Simulation summary

Within B3LYP-D4/C-PCM with no outer waters, [NbF5(H2O)2]⁰(aq) (seven-coordinate pentagonal bipyramid, singlet spin state) is found to have a harmonic frequency of the highest-energy normal mode of 3811 1/cm.